First-principles data

HSE06 run on MgO, vacancy-Ti pair (V_O–Ti_Mg), charge 0, spin 1, about C4v symmetry, nucleus: Mg with 6 O at 2.09 to 2.11 Å, 3.07 Å from the atom with the most spin, mean of 4 alike (remark: the isotropic part lacks core polarization) finished: ²⁵Mg isotropic hyperfine coupling constant = -0.34 MHz, ²⁵Mg axial hyperfine parameter b (A∥ = a + 2b) = -0.14 MHz